Computed values

* Ge2CSi3N8 [Pm]: PBE+D2 (remark: doubtful: it includes the strain energy of another functional's geometry) alloy formation enthalpy from the Pm parent compounds Ge3Si3N8 and C3Si3N8 -6.526 meV/atom